Simulation summary

shorted capacitor of monoclinic (P21/c) Hf0.5Zr0.5O2 (001) between Si-ended CoSi2(001) electrodes, 8 cation planes thick, ordered alloy, clamped to the polar phase's lattice, twofold axis a along the polar phase's long axis, fluorite-type CoSi2 strained to fit the film, abrupt single-domain model, at the wider of its two interfaces / r2SCAN+rVV10 (remark: not checked against measurements; the electrode is strained by up to 5.1%) / areal density of contacts from the film's O to the electrode's Si 7.6 per nm² / shortest length of contacts from the film's O to the electrode's Si 1.71 Å / mean length of contacts from the film's O to the electrode's Si 1.73 Å / areal density of contacts from the film's Hf to the electrode's Si 15.1 per nm² / shortest length of contacts from the film's Hf to the electrode's Si 2.99 Å / mean length of contacts from the film's Hf to the electrode's Si 3.09 Å